Relaxed structures from a DFT study of Au at the coincidence interface of Cu(111) with O-terminated α-quartz SiO2(0001)

They can include metastable forms and reference structures, such as a clean host or a free molecule. Learned potentials proposed many of the starting structures, and made any amorphous part.

A periodic cell (AuCu86O36Si15), relaxed in r2SCAN with the first 21 atoms held:
138
Lattice="7.585 4.3792 0 -7.585 4.3792 0 0.9284 1.6236 25.1475" pbc="T T T"
Si -5.202 5.273 21.644
Si -0.145 5.273 21.644
Si 4.911 5.273 21.644
O -0.626 3.957 22.442
O 4.431 3.957 22.442
O 1.903 8.336 22.442
O -5.014 6.44 22.781
O 0.042 6.44 22.781
O 5.099 6.44 22.781
Cu -2.304 3.803 23.806
Cu 2.752 3.803 23.806
Cu 0.224 8.182 23.806
Cu 0.218 3.717 24.172
Cu -6.228 5.935 24.248
Cu -3.625 5.899 24.156
Cu -1.172 5.935 24.248
Cu 1.432 5.899 24.156
Cu 3.885 5.936 24.248
Cu 6.489 5.899 24.156
Cu -2.31 8.096 24.172
Cu 2.747 8.097 24.172
Cu -2.054 1.405 1.006
Cu 0.505 1.422 1.016
Cu -3.324 3.565 0.986
Cu 1.734 3.564 0.986
Cu -4.58 5.784 1.002
Cu -2.022 5.802 1.02
Cu 0.476 5.782 1.006
Cu 3.033 5.799 1.021
Cu -0.794 7.944 0.985
Cu -5.832 3.576 1.068
Cu -0.777 3.578 1.072
Cu 4.282 3.578 1.072
Cu -2.064 2.865 3.085
Cu 0.486 2.862 3.098
Cu 3 2.862 3.081
Cu 1.744 5.044 3.072
Cu -5.839 5.057 3.076
Cu -3.312 5.052 3.067
Cu -0.783 5.056 3.089
Cu 4.274 5.057 3.089
Cu 6.799 5.051 3.064
Cu -2.037 7.244 3.105
Cu 0.47 7.239 3.079
Cu 3.014 7.241 3.099
Cu -0.805 2.14 5.13
Cu 1.743 2.137 5.145
Cu -4.579 4.329 5.14
Cu -2.06 4.331 5.147
Cu 3.003 4.32 5.147
Cu -3.312 6.519 5.137
Cu 1.733 6.501 5.131
Cu 0.47 8.705 5.126
Cu 0.474 4.321 5.157
Cu 5.536 4.334 5.157
Cu -0.78 6.515 5.162
Cu 4.262 6.517 5.162
Cu 0.434 1.427 7.148
Cu -3.322 3.605 7.235
Cu -0.811 3.603 7.205
Cu 1.739 3.599 7.235
Cu 4.264 3.604 7.209
Cu -4.555 5.808 7.189
Cu -2.053 5.791 7.207
Cu 0.47 5.775 7.235
Cu 2.992 5.775 7.204
Cu 5.513 5.799 7.233
Cu 1.729 7.94 7.15
Cu -0.791 7.981 7.229
Cu -2.053 2.888 9.335
Cu 0.419 2.91 9.264
Cu 3.038 2.921 9.348
Au -5.89 5.044 9.273
Cu -0.825 5.046 9.279
Cu -3.264 5.08 9.345
Cu 1.747 5.066 9.332
Cu 4.23 5.052 9.277
Cu 6.727 5.083 9.319
Cu -2.075 7.246 9.258
Cu 0.45 7.192 9.326
Cu 3.001 7.195 9.264
Cu 5.476 4.337 11.245
Cu 1.72 2.16 11.304
Cu -4.58 4.327 11.304
Cu 0.43 4.357 11.252
Cu -0.827 6.486 11.251
Cu 4.252 6.484 11.252
Cu -0.809 2.149 11.469
Cu -2.075 4.312 11.474
Cu 2.971 4.329 11.47
Cu -3.328 6.534 11.48
Cu 1.723 6.526 11.472
Cu 0.422 8.681 11.498
Cu -1.488 7.619 13.337
Cu 1.041 3.258 13.357
Cu 3.62 7.606 13.359
O -0.502 2.301 13.498
O -2.407 4.15 13.476
O 2.613 4.158 13.466
O -3.047 6.688 13.508
O 2.041 6.705 13.501
O 0.086 8.514 13.474
Si -2.658 5.423 14.439
Si 2.397 5.432 14.434
Si 7.455 5.415 14.435
O 1.243 1.407 15.222
O -1.295 5.81 15.236
O 3.77 5.795 15.227
O -3.821 5.049 15.504
O 1.228 5.076 15.499
O 6.292 5.064 15.508
Si -5.209 5.321 16.281
Si -0.158 5.333 16.285
Si 4.903 5.327 16.285
O -0.607 3.941 16.961
O 4.451 3.94 16.967
O 1.922 8.315 16.968
O -5.022 6.501 17.36
O 0.031 6.5 17.375
O 5.088 6.503 17.367
Si -1.556 3.234 18.07
Si 3.499 3.231 18.071
Si 0.972 7.612 18.077
O -2.508 4.355 18.729
O 2.545 4.352 18.728
O 0.019 8.734 18.732
O -0.612 2.517 19.163
O -3.146 6.894 19.165
O 1.915 6.895 19.169
Si -2.666 5.511 19.855
Si 2.391 5.509 19.855
Si 7.448 5.514 19.856
O -6.288 5.763 20.545
O -1.232 5.761 20.545
O 3.825 5.758 20.544
O -3.771 5.027 20.921
O 1.286 5.026 20.922
O 6.343 5.031 20.922

A periodic cell (AuCu86O36Si15), relaxed in r2SCAN with the first 21 atoms held:
138
Lattice="7.585 4.3792 0 -7.585 4.3792 0 0.9284 1.6236 25.1475" pbc="T T T"
Si -5.202 5.273 21.644
Si -0.145 5.273 21.644
Si 4.911 5.273 21.644
O -0.626 3.957 22.442
O 4.431 3.957 22.442
O 1.903 8.336 22.442
O -5.014 6.44 22.781
O 0.042 6.44 22.781
O 5.099 6.44 22.781
Cu -2.304 3.803 23.806
Cu 2.752 3.803 23.806
Cu 0.224 8.182 23.806
Cu 0.218 3.717 24.172
Cu -6.228 5.935 24.248
Cu -3.625 5.899 24.156
Cu -1.172 5.935 24.248
Cu 1.432 5.899 24.156
Cu 3.885 5.936 24.248
Cu 6.489 5.899 24.156
Cu -2.31 8.096 24.172
Cu 2.747 8.097 24.172
Cu -2.053 1.409 1.004
Cu 0.506 1.426 1.018
Cu -3.323 3.569 0.987
Cu 1.734 3.569 0.986
Cu -4.581 5.788 1.004
Cu -2.022 5.805 1.018
Cu 0.476 5.788 1.004
Cu 3.034 5.805 1.019
Cu -0.794 7.948 0.987
Cu -5.832 3.581 1.071
Cu -0.776 3.581 1.071
Cu 4.281 3.581 1.071
Cu -2.059 2.87 3.082
Cu 0.488 2.871 3.101
Cu 2.998 2.87 3.082
Cu -5.839 5.064 3.083
Cu -3.313 5.057 3.068
Cu -0.782 5.065 3.083
Cu 1.743 5.057 3.068
Cu 4.275 5.064 3.082
Cu 6.8 5.058 3.069
Cu -2.04 7.25 3.101
Cu 0.47 7.249 3.083
Cu 3.016 7.25 3.101
Cu -0.794 2.147 5.137
Cu -4.581 4.34 5.15
Cu -2.056 4.337 5.137
Cu 3.001 4.337 5.136
Cu 5.533 4.34 5.15
Cu -3.322 6.524 5.136
Cu 1.734 6.524 5.137
Cu 0.472 8.717 5.137
Cu 1.742 2.147 5.155
Cu 0.476 4.34 5.151
Cu -0.785 6.526 5.157
Cu 4.271 6.526 5.155
Cu 0.463 1.422 7.19
Cu -3.318 3.616 7.22
Cu -0.801 3.615 7.195
Cu 1.739 3.618 7.22
Cu 4.257 3.612 7.191
Cu -4.585 5.805 7.225
Cu -2.063 5.802 7.19
Cu 0.471 5.806 7.23
Cu 2.994 5.8 7.19
Cu 5.528 5.805 7.226
Cu -0.79 7.997 7.224
Cu 1.726 7.99 7.192
Cu 0.446 2.883 9.228
Cu -5.886 5.067 9.238
Cu -0.832 5.066 9.249
Cu 4.229 5.063 9.242
Cu -2.082 7.259 9.235
Cu 2.973 7.258 9.226
Cu -2.046 2.894 9.31
Cu 3.011 2.899 9.305
Cu -3.314 5.09 9.3
Cu 1.745 5.094 9.306
Cu 6.8 5.095 9.312
Cu 0.48 7.278 9.317
Cu 1.697 2.127 11.197
Cu -4.649 4.347 11.192
Cu 0.414 4.355 11.2
Cu 5.459 4.367 11.199
Cu -0.829 6.49 11.208
Cu 4.218 6.499 11.199
Cu -0.816 2.171 11.449
Cu -2.112 4.318 11.42
Cu 2.948 4.324 11.425
Cu -3.372 6.516 11.429
Cu 1.703 6.538 11.444
Cu 0.441 8.729 11.421
Cu 1.105 3.286 13.276
Cu 3.505 7.597 13.275
O -2.486 4.074 13.408
O 2.678 4.178 13.435
Au -1.493 7.651 13.39
O -0.477 2.414 13.486
O -3.176 6.571 13.518
O 1.949 6.678 13.489
O 0.223 8.675 13.473
Si -2.722 5.301 14.427
Si 2.379 5.425 14.419
Si 7.483 5.554 14.449
O -1.365 5.656 15.248
O 3.731 5.818 15.233
O 1.245 1.534 15.277
O -3.885 4.926 15.485
O 1.204 5.032 15.468
O 6.296 5.183 15.495
Si -5.226 5.319 16.291
Si -0.174 5.27 16.276
Si 4.889 5.37 16.273
O 4.48 3.959 16.944
O -0.566 3.888 17.002
O 1.835 8.33 16.953
O -0.004 6.478 17.33
O -4.935 6.466 17.376
O 5.048 6.526 17.379
Si -1.563 3.222 18.091
Si 3.548 3.239 18.062
Si 0.926 7.583 18.061
O 2.568 4.338 18.721
O -2.495 4.371 18.73
O -0.022 8.686 18.755
O 1.897 6.864 19.128
O -0.645 2.48 19.186
O -3.092 6.926 19.167
Si 2.393 5.498 19.843
Si -2.655 5.528 19.854
Si 7.438 5.481 19.867
O -6.292 5.742 20.538
O -1.225 5.768 20.548
O 3.825 5.76 20.539
O -3.772 5.048 20.911
O 1.286 5.024 20.914
O 6.349 5.008 20.951

A slab (AuCu86O36Si15), relaxed in r2SCAN with the first 21 atoms held:
138
Lattice="7.585 4.3792 0 -7.585 4.3792 0 0 0 38.24" pbc="T T F"
Si -5.202 5.273 15.037
Si -0.145 5.273 15.037
Si 4.911 5.273 15.037
O -5.682 3.957 15.834
O -0.626 3.957 15.834
O 4.431 3.957 15.834
O -2.486 2.061 16.173
O 2.571 2.061 16.173
O 0.042 6.44 16.173
Cu -2.304 3.803 17.198
Cu 2.752 3.803 17.198
Cu 0.224 8.182 17.198
Cu -1.096 1.52 17.548
Cu -3.625 5.899 17.548
Cu 1.432 5.899 17.548
Cu 1.357 1.556 17.64
Cu -4.838 3.718 17.564
Cu 0.218 3.717 17.564
Cu 5.275 3.717 17.564
Cu -1.172 5.935 17.64
Cu 3.885 5.936 17.64
O -0.528 1.844 6.507
O -3.057 6.225 6.508
O 1.999 6.224 6.508
O -0.758 3.023 7.582
O 4.302 3.023 7.587
O 1.769 7.403 7.584
Si -0.22 1.567 8.071
Si -2.747 5.945 8.072
Si 2.309 5.947 8.072
O 1.273 1.402 8.601
O -1.255 5.774 8.601
O 3.802 5.782 8.601
O -3.753 5.069 8.979
O 1.306 5.069 8.98
O 6.361 5.07 8.979
Si -5.202 5.304 9.667
Si -0.144 5.303 9.668
Si 4.912 5.305 9.667
O -5.662 3.916 10.357
O -0.601 3.914 10.36
O 4.452 3.916 10.357
O -2.516 2.097 10.778
O 2.54 2.096 10.778
O 0.01 6.476 10.777
Si -1.569 3.215 11.457
Si 3.487 3.215 11.456
Si 0.958 7.594 11.456
O -2.508 4.341 12.131
O 2.548 4.34 12.132
O 0.019 8.719 12.131
O -0.626 2.505 12.562
O -3.152 6.885 12.56
O 1.903 6.884 12.559
Si -0.14 1.124 13.244
Si -2.668 5.505 13.243
Si 2.389 5.504 13.243
O 1.289 1.38 13.949
O -1.238 5.76 13.949
O 3.818 5.76 13.949
O -3.767 5.026 14.327
O 1.29 5.026 14.328
O 6.346 5.025 14.328
Cu 0.137 0.809 19.529
Cu -2.39 5.188 19.531
Cu 2.666 5.188 19.529
Cu -3.619 3.045 19.562
Cu -1.118 3.028 19.55
Cu 1.436 3.045 19.561
Cu 3.94 3.026 19.551
Cu -4.899 5.201 19.615
Cu 0.158 5.199 19.616
Cu 5.213 5.199 19.615
Cu -1.091 7.425 19.562
Cu 1.41 7.406 19.55
Cu -2.374 2.298 21.628
Cu 0.152 2.292 21.619
Cu 2.682 2.3 21.628
Cu -6.179 4.483 21.627
Cu -3.632 4.485 21.647
Cu -1.121 4.484 21.632
Cu 1.426 4.483 21.649
Cu 3.934 4.482 21.633
Cu 6.48 4.486 21.649
Cu -2.373 6.671 21.617
Cu 0.152 6.678 21.628
Cu 2.682 6.671 21.616
Cu -1.109 1.571 23.701
Cu 1.419 1.567 23.691
Cu -4.903 3.756 23.686
Cu -2.37 3.755 23.703
Cu 0.155 3.757 23.692
Cu 2.685 3.752 23.711
Cu 5.211 3.754 23.692
Cu -3.635 5.95 23.694
Cu -1.107 5.947 23.699
Cu 1.421 5.949 23.694
Cu 3.949 5.945 23.694
Cu 0.158 8.135 23.701
Cu 0.155 0.841 25.764
Cu -3.634 3.027 25.753
Cu -1.105 3.03 25.769
Cu 1.418 3.024 25.763
Cu 3.951 3.026 25.77
Cu -4.9 5.22 25.752
Cu -2.369 5.22 25.762
Cu 0.16 5.22 25.766
Cu 2.686 5.218 25.762
Cu 5.213 5.216 25.765
Cu -1.105 7.412 25.764
Cu 1.421 7.408 25.757
Cu -2.364 2.3 27.832
Cu 0.159 2.301 27.834
Cu 2.689 2.304 27.837
Cu -6.161 4.494 27.815
Cu -3.631 4.491 27.808
Cu -1.103 4.493 27.825
Cu 1.428 4.484 27.819
Cu 3.954 4.491 27.826
Cu 6.483 4.495 27.833
Cu -2.358 6.683 27.818
Cu 0.16 6.681 27.838
Cu 2.691 6.681 27.811
Cu -4.9 3.766 29.815
Cu -1.087 1.563 29.905
Cu 1.422 1.626 29.88
Cu -2.332 3.745 29.887
Cu 0.159 3.764 29.868
Cu 2.695 3.789 29.904
Cu 5.215 3.761 29.868
Cu -1.124 5.933 29.903
Cu 1.404 5.914 29.864
Cu 3.985 5.927 29.887
Cu -3.609 5.991 29.86
Cu 0.115 8.117 29.884
Cu -3.651 4.48 31.741
Cu 2.698 6.719 31.741
Au -6.223 4.542 31.97

A slab (AuCu86O36Si15), relaxed in r2SCAN with the first 21 atoms held:
138
Lattice="7.585 4.3792 0 -7.585 4.3792 0 0 0 38.24" pbc="T T F"
Si -5.202 5.273 15.037
Si -0.145 5.273 15.037
Si 4.911 5.273 15.037
O -5.682 3.957 15.834
O -0.626 3.957 15.834
O 4.431 3.957 15.834
O -2.486 2.061 16.173
O 2.571 2.061 16.173
O 0.042 6.44 16.173
Cu -2.304 3.803 17.198
Cu 2.752 3.803 17.198
Cu 0.224 8.182 17.198
Cu -1.096 1.52 17.548
Cu -3.625 5.899 17.548
Cu 1.432 5.899 17.548
Cu 1.357 1.556 17.64
Cu -4.838 3.718 17.564
Cu 0.218 3.717 17.564
Cu 5.275 3.717 17.564
Cu -1.172 5.935 17.64
Cu 3.885 5.936 17.64
O -0.528 1.847 6.502
O -3.057 6.226 6.502
O 2 6.226 6.502
O -0.758 3.025 7.579
O 4.298 3.025 7.58
O 1.77 7.404 7.58
Si -0.221 1.568 8.066
Si -2.75 5.947 8.066
Si 2.307 5.947 8.066
O 1.271 1.401 8.598
O -1.257 5.78 8.598
O 3.799 5.78 8.598
O -3.754 5.07 8.972
O 1.302 5.07 8.972
O 6.359 5.07 8.972
Si -5.203 5.305 9.663
Si -0.146 5.305 9.663
Si 4.911 5.305 9.663
O -5.661 3.917 10.355
O -0.604 3.916 10.355
O 4.452 3.917 10.355
O -2.516 2.097 10.773
O 2.541 2.097 10.773
O 0.012 6.477 10.773
Si -1.569 3.214 11.454
Si 3.488 3.214 11.454
Si 0.959 7.593 11.453
O -2.507 4.339 12.132
O 2.549 4.338 12.132
O 0.021 8.718 12.132
O -0.624 2.503 12.556
O -3.151 6.882 12.556
O 1.904 6.882 12.556
Si -0.14 1.124 13.243
Si -2.667 5.503 13.243
Si 2.389 5.503 13.243
O 1.289 1.38 13.95
O -1.239 5.76 13.95
O 3.817 5.76 13.95
O -3.767 5.027 14.327
O 1.29 5.026 14.327
O 6.346 5.026 14.327
Cu 0.137 0.808 19.529
Cu -2.39 5.188 19.531
Cu 2.666 5.187 19.53
Cu 1.41 7.406 19.549
Cu -3.617 3.045 19.561
Cu -1.117 3.026 19.55
Cu 1.437 3.043 19.563
Cu 3.941 3.024 19.552
Cu -4.899 5.2 19.615
Cu 0.16 5.198 19.615
Cu 5.213 5.198 19.614
Cu -1.091 7.424 19.562
Cu -2.374 2.296 21.626
Cu 0.153 2.289 21.622
Cu 2.682 2.297 21.632
Cu -6.179 4.483 21.627
Cu -3.631 4.485 21.646
Cu -1.119 4.482 21.629
Cu 3.934 4.48 21.632
Cu 6.478 4.484 21.649
Cu -2.374 6.669 21.621
Cu 0.153 6.676 21.625
Cu 2.682 6.671 21.612
Cu 1.427 4.481 21.651
Cu -1.111 1.566 23.7
Cu 1.42 1.564 23.699
Cu 2.687 3.748 23.717
Cu -4.902 3.758 23.683
Cu -2.366 3.754 23.697
Cu 0.159 3.751 23.693
Cu 5.206 3.75 23.694
Cu -3.635 5.947 23.701
Cu -1.104 5.942 23.696
Cu 1.424 5.947 23.69
Cu 3.947 5.944 23.687
Cu 0.156 8.132 23.698
Cu -3.632 3.03 25.741
Cu 1.422 7.409 25.746
Cu 0.153 0.836 25.765
Cu -1.1 3.026 25.763
Cu 1.424 3.018 25.781
Cu 3.949 3.019 25.788
Cu -4.898 5.22 25.764
Cu -2.364 5.216 25.764
Cu 0.168 5.214 25.756
Cu 2.687 5.212 25.762
Cu 5.205 5.213 25.757
Cu -1.111 7.405 25.759
Cu -2.357 2.301 27.805
Cu 0.169 2.292 27.84
Cu -6.159 4.491 27.812
Cu -3.626 4.49 27.81
Cu -1.084 4.49 27.813
Cu 1.431 4.483 27.829
Cu 3.954 4.484 27.833
Cu 6.469 4.488 27.816
Cu -2.369 6.67 27.84
Cu 0.155 6.681 27.805
Cu 2.693 6.675 27.79
Cu 2.692 2.294 27.881
Cu -4.894 3.717 29.802
Cu -2.313 3.752 29.849
Cu 1.405 1.543 29.947
Cu -1.072 1.556 29.89
Cu 0.128 3.748 29.888
Cu 5.255 3.748 29.89
Cu -3.61 5.92 29.948
Cu -1.131 5.935 29.888
Cu 1.33 5.97 29.851
Cu 4.054 5.971 29.856
Cu 0.113 8.132 29.854
Au 2.692 3.808 30.233
Cu 2.689 6.492 31.728
Cu -3.669 4.239 31.761
Cu -6.105 4.253 31.761

A slab (AuCu86O36Si15), relaxed in r2SCAN with the first 21 atoms held:
138
Lattice="7.585 4.3792 0 -7.585 4.3792 0 0 0 38.24" pbc="T T F"
Si -5.202 5.273 15.037
Si -0.145 5.273 15.037
Si 4.911 5.273 15.037
O -5.682 3.957 15.834
O -0.626 3.957 15.834
O 4.431 3.957 15.834
O -2.486 2.061 16.173
O 2.571 2.061 16.173
O 0.042 6.44 16.173
Cu -2.304 3.803 17.198
Cu 2.752 3.803 17.198
Cu 0.224 8.182 17.198
Cu -1.096 1.52 17.548
Cu -3.625 5.899 17.548
Cu 1.432 5.899 17.548
Cu 1.357 1.556 17.64
Cu -4.838 3.718 17.564
Cu 0.218 3.717 17.564
Cu 5.275 3.717 17.564
Cu -1.172 5.935 17.64
Cu 3.885 5.936 17.64
O -0.528 1.846 6.503
O -3.055 6.231 6.505
O 2 6.224 6.503
O -0.757 3.025 7.58
O 4.3 3.027 7.585
O 1.769 7.403 7.579
Si -0.221 1.568 8.067
Si -2.749 5.948 8.069
Si 2.308 5.947 8.068
O 1.271 1.4 8.599
O -1.257 5.778 8.599
O 3.8 5.783 8.6
O -3.754 5.07 8.973
O 1.303 5.07 8.974
O 6.359 5.071 8.974
Si -5.202 5.305 9.664
Si -0.145 5.304 9.664
Si 4.911 5.306 9.664
O -5.661 3.917 10.357
O -0.603 3.916 10.357
O 4.452 3.917 10.356
O -2.516 2.097 10.775
O 2.541 2.098 10.774
O 0.012 6.477 10.774
Si -1.568 3.215 11.455
Si 3.488 3.215 11.454
Si 0.959 7.594 11.454
O -2.507 4.34 12.131
O 2.549 4.34 12.132
O 0.021 8.719 12.131
O -0.624 2.504 12.559
O -3.152 6.884 12.557
O 1.904 6.883 12.558
Si -0.14 1.124 13.243
Si -2.668 5.504 13.243
Si 2.389 5.504 13.243
O 1.289 1.38 13.95
O -1.239 5.76 13.95
O 3.818 5.76 13.95
O -3.767 5.027 14.327
O 1.29 5.026 14.328
O 6.346 5.026 14.327
Cu 0.137 0.809 19.529
Cu 3.94 3.024 19.55
Cu -2.39 5.187 19.531
Cu 2.665 5.187 19.53
Cu 1.409 7.406 19.548
Cu -3.619 3.043 19.562
Cu -1.117 3.027 19.552
Cu 1.435 3.044 19.564
Cu -4.898 5.199 19.614
Cu 0.158 5.197 19.617
Cu 5.212 5.198 19.613
Cu -1.09 7.425 19.562
Cu -2.377 2.297 21.626
Cu 0.153 2.291 21.624
Cu 2.683 2.297 21.627
Cu -6.178 4.484 21.625
Cu -3.63 4.481 21.646
Cu -1.121 4.48 21.637
Cu 3.932 4.479 21.63
Cu 6.478 4.488 21.646
Cu -2.372 6.668 21.618
Cu 0.151 6.676 21.625
Cu 2.677 6.668 21.614
Cu 1.423 4.48 21.654
Cu -1.114 1.574 23.702
Cu 1.424 1.569 23.694
Cu -2.368 3.748 23.711
Cu 2.683 3.746 23.712
Cu -4.904 3.753 23.68
Cu 0.153 3.751 23.706
Cu 5.209 3.754 23.685
Cu -3.629 5.942 23.691
Cu -1.104 5.941 23.703
Cu 1.412 5.944 23.697
Cu 3.939 5.943 23.684
Cu 0.157 8.136 23.689
Cu 0.156 0.85 25.747
Cu -4.891 5.217 25.743
Cu 5.197 5.22 25.743
Cu -1.101 7.411 25.748
Cu 1.416 7.406 25.742
Cu -3.64 3.023 25.751
Cu -1.102 3.028 25.801
Cu 1.419 3.024 25.791
Cu 3.955 3.013 25.758
Cu -2.359 5.206 25.772
Cu 0.157 5.204 25.792
Cu 2.671 5.209 25.758
Cu -2.372 2.311 27.828
Cu 2.683 2.288 27.836
Cu -6.16 4.504 27.774
Cu -3.628 4.485 27.809
Cu 3.941 4.458 27.789
Cu 6.457 4.52 27.771
Cu -2.335 6.675 27.804
Cu 0.176 6.664 27.818
Cu 2.676 6.668 27.796
Cu 0.176 2.294 27.88
Cu -1.108 4.481 27.895
Cu 1.426 4.495 27.885
Cu 0.075 8.169 29.734
Cu -4.965 3.746 29.776
Cu 5.223 3.76 29.844
Cu 3.969 5.841 29.787
Cu -3.592 6.039 29.821
Cu -1.09 1.556 29.907
Cu 2.684 3.741 29.916
Cu 0.204 3.756 29.936
Cu -1.048 5.988 29.931
Cu 1.44 1.545 30.01
Cu 1.451 5.963 30.032
Au -2.377 3.771 30.307
Cu -4.487 4.998 31.741
Cu 1.175 7.894 31.736
Cu -4.24 2.555 31.758

A slab (AuCu86O36Si15), relaxed in r2SCAN with the first 21 atoms held:
138
Lattice="7.585 4.3792 0 -7.585 4.3792 0 0 0 38.24" pbc="T T F"
Si -5.202 5.273 15.037
Si -0.145 5.273 15.037
Si 4.911 5.273 15.037
O -5.682 3.957 15.834
O -0.626 3.957 15.834
O 4.431 3.957 15.834
O -2.486 2.061 16.173
O 2.571 2.061 16.173
O 0.042 6.44 16.173
Cu -2.304 3.803 17.198
Cu 2.752 3.803 17.198
Cu 0.224 8.182 17.198
Cu -1.096 1.52 17.548
Cu -3.625 5.899 17.548
Cu 1.432 5.899 17.548
Cu 1.357 1.556 17.64
Cu -4.838 3.718 17.564
Cu 0.218 3.717 17.564
Cu 5.275 3.717 17.564
Cu -1.172 5.935 17.64
Cu 3.885 5.936 17.64
O -0.528 1.845 6.502
O -3.057 6.225 6.502
O 2 6.225 6.502
O -0.758 3.024 7.579
O 4.298 3.024 7.579
O 1.77 7.403 7.579
Si -0.221 1.568 8.066
Si -2.749 5.947 8.067
Si 2.307 5.947 8.066
O 1.271 1.401 8.598
O -1.257 5.779 8.598
O 3.799 5.78 8.598
O -3.754 5.07 8.973
O 1.302 5.07 8.973
O 6.359 5.07 8.973
Si -5.202 5.305 9.663
Si -0.146 5.305 9.663
Si 4.911 5.305 9.663
O -5.661 3.916 10.355
O -0.604 3.916 10.355
O 4.452 3.917 10.356
O -2.516 2.097 10.773
O 2.54 2.097 10.773
O 0.012 6.476 10.773
Si -1.569 3.214 11.454
Si 3.488 3.214 11.454
Si 0.959 7.593 11.454
O -2.507 4.339 12.132
O 2.549 4.338 12.132
O 0.021 8.718 12.132
O -0.623 2.503 12.556
O -3.152 6.883 12.556
O 1.904 6.882 12.556
Si -0.14 1.124 13.243
Si -2.667 5.504 13.243
Si 2.389 5.503 13.243
O 1.289 1.38 13.95
O -1.239 5.76 13.95
O 3.817 5.76 13.95
O -3.767 5.027 14.327
O 1.29 5.026 14.327
O 6.346 5.026 14.327
Cu 0.138 0.807 19.53
Cu -2.389 5.185 19.53
Cu 2.666 5.184 19.529
Cu 1.41 7.404 19.549
Cu -3.618 3.041 19.561
Cu -1.116 3.025 19.552
Cu 1.435 3.042 19.564
Cu 3.941 3.022 19.55
Cu -4.897 5.198 19.614
Cu 0.159 5.195 19.617
Cu 5.213 5.196 19.613
Cu -1.09 7.424 19.562
Cu -2.374 2.292 21.626
Cu 0.153 2.287 21.625
Cu 2.683 2.294 21.626
Cu -6.177 4.481 21.625
Cu -3.629 4.478 21.644
Cu -1.119 4.478 21.636
Cu 3.933 4.475 21.63
Cu 6.48 4.484 21.649
Cu -2.37 6.665 21.617
Cu 0.154 6.674 21.625
Cu 2.679 6.665 21.613
Cu 1.425 4.478 21.655
Cu -1.111 1.568 23.707
Cu 1.424 1.565 23.697
Cu -4.901 3.748 23.678
Cu -2.365 3.743 23.706
Cu 0.155 3.748 23.706
Cu 2.684 3.741 23.714
Cu 5.211 3.748 23.686
Cu -3.63 5.938 23.687
Cu -1.1 5.938 23.701
Cu 1.416 5.941 23.698
Cu 3.944 5.936 23.684
Cu 0.161 8.133 23.694
Cu -3.636 3.014 25.743
Cu -4.89 5.209 25.744
Cu 1.422 7.403 25.748
Cu 0.16 0.842 25.758
Cu -1.1 3.023 25.798
Cu 1.417 3.019 25.791
Cu 3.957 3.007 25.757
Cu -2.358 5.204 25.756
Cu 0.162 5.203 25.792
Cu 2.678 5.204 25.759
Cu 5.202 5.211 25.753
Cu -1.096 7.408 25.75
Cu -2.371 2.303 27.828
Cu 2.685 2.277 27.827
Cu -6.154 4.493 27.798
Cu -3.615 4.473 27.796
Cu 3.944 4.452 27.798
Cu 6.468 4.507 27.796
Cu -2.33 6.672 27.794
Cu 0.18 6.67 27.824
Cu 2.683 6.664 27.797
Cu 0.169 2.275 27.876
Cu -1.114 4.485 27.872
Cu 1.441 4.49 27.873
Cu -4.888 3.75 29.785
Cu 3.968 5.861 29.796
Cu -3.566 5.989 29.79
Cu 0.092 8.157 29.794
Cu -1.153 1.537 29.929
Cu 2.74 3.714 29.93
Cu 5.221 3.749 29.851
Cu -1.093 5.995 29.925
Cu 1.455 1.497 30.009
Cu -2.426 3.759 30.004
Cu 1.468 5.993 29.998
Au 0.165 3.748 30.128
Cu -3.909 2.748 31.742
Cu -4.495 5.098 31.742
Cu 1.346 7.797 31.738
